First-principles data

formula  symmetry  case  functional  remark  result
CdZnSiO4  Cm, No. 8  neutral zinc vacancy (V(Zn)) (6-fold site), 28-atom cell, from the pure elements  HSE06 hybrid DFT  doubtful: it includes the strain energy of another functional's geometry  defect formation energy 5.98 eV
TaNbCSe2  P3m1  sheet, 1 layer  MS-B86bl  -  theoretical E_gap 0.00 eV
In2Al3Sb5  I-4m2, No. 119  (100) face, 4.5 Å film  HSE06 hybrid DFT  -  average distance from each atom to its closest neighbor 2.659 Å; slab thickness between the outermost nuclei 3.446 Å; minimum nearest-neighbour distance 2.608 Å
TiSi3O8  Pmmm, No. 47  neutral oxygen vacancy (V(O)) (site 2 of 4), 36-atom cell, from the pure elements  TPSS  doubtful: it includes the strain energy of another functional's geometry  defect formation energy 6.00 eV
AuAg4  I4/mmm, No. 139  (110) face, 4.1 Å film  DFT (PBEsol)  -  N(E) within ~0.2 eV of EF 0.353 states/eV per atom
MgTa3Fe8  P3m1, No. 156  -  TASK  -  N(E) within ~0.4 eV of EF 0.573 states/eV per atom; degree of spin polarisation around EF 2.65 %; maximum atom-resolved spin moment 2.498 Bohr magnetons
InGa4N2As3  R3m, No. 160  (11-20) face, 3.7 Å film  r2SCAN meta-GGA  -  surface energy per unit area 0.10 J m-2
CrFeNi6  P4/mmm  -  r2SCAN meta-GGA  -  N(E) within ~0.4 eV of EF 0.856 states/eV per atom; degree of spin polarisation around EF 13.82 %; maximum atom-resolved spin moment 3.205 Bohr magnetons
HfPtPb  -  (110) slab, about 11 Å thick, with Sn for the outermost Pb  DFT (PBEsol)  -  average distance from each atom to its closest neighbor 2.706 Å; thickness between the outermost atoms 9.491 Å; nearest-neighbour distance from a substitution site to the rest of the slab 2.838 Å
MgZnGa2Al2O8  Imm2, No. 44  -  DFT-LDA  -  average volume per atom 9.7 Å3/atom
Mg4YPt5  P4/mmm, No. 123  -  rev-vdW-DF2  doubtful: it includes the strain energy of another functional's geometry  E_form -0.83 eV/atom
HfZrTaSe6  Cm  -  r²SCAN+D3(BJ)  -  average volume per atom 24.1 Å3/atom
ZrTa3C4  I4/mmm, No. 139  neutral carbon vacancy (V(C)) (next to 5 Ta and 1 Zr), 40-atom cell, from the pure elements  HSE06 hybrid DFT  doubtful: it includes the strain energy of another functional's geometry  defect formation energy 0.51 eV
W3MoCrN5  P3m1, No. 156  bismuth substituting for molybdenum (Bi(Mo)), 1 in 4  r2SCAN meta-GGA  -  N(E) within ~0.4 eV of EF 0.380 states/eV per atom; degree of spin polarisation around EF 9.77 %; total spin moment ms of the cell 9.214 Bohr magnetons; maximum atom-resolved spin moment 2.427 Bohr magnetons
HfTaSSe3  P3m1, No. 156  neutral antisite tantalum on the hafnium sublattice (Ta(Hf)), 24-atom cell, from the pure elements  PET-OMat-S (machine-learned potential)  doubtful: it includes the strain energy of another functional's geometry  defect formation energy 1.44 eV
VW3  Fm-3m, No. 225  (110) face, 6.6 Å film  r2SCAN meta-GGA  -  surface energy per unit area 3.54 J m-2